Crystal  Space group  Case  Theory  Remark  Result
(101) CuAg₂AsS₄ surface  I4̄  a half layer of Ag termination above S and Cu, from the bulk band edges  HSE06  -  electron affinity (EA) 4.45 eV
Zn₄KP₃  R3̄m  antisite zinc on the phosphorus sublattice, 3b lattice site, (x, y, z) = (0, 0, 0.5), growth limit where this defect forms most easily  r2SCAN with HSE06 band edges  further charges may be stable  defect formation energy at the valence band maximum (q = 0) 1.11 eV; defect formation energy at the valence band maximum (q = -1) 1.27 eV; defect formation energy at the valence band maximum (q = -2) 2.55 eV; defect formation energy at the valence band maximum (q = -3) 3.70 eV
(100) Zn₄MgY₂ surface  C2/m  a half layer of Mg termination above Zn  r2SCAN  -  E_surf 1.21 J m-2
ScGeTe4  Cmc21  -  r2SCAN+rVV10  -  stacking period per layer in the parent crystal 8.11 angstrom; distance of closest approach between atoms of different layers 3.78 angstrom
(111̄) SnZnCu₂SeS₃ surface  P1  Cu termination above SnS₂, from the bulk band edges  HSE06  -  electron affinity (EA) 4.47 eV
CoCu₂Sr₂O₂S₂  I4/mmm  neutral vacancy on the strontium sublattice, under strontium-rich conditions  r2SCAN  -  E_f (unrelaxed) 5.94 eV
GeTe (germanium telluride)  Pnma  (101) facet, Ge termination above Ge, from the bulk band edges  r2SCAN+rVV10  -  ionization energy 4.56 eV
AuNi₄Gd  F4̄3m  -  r2SCAN  -  theoretical band gap 0.00 eV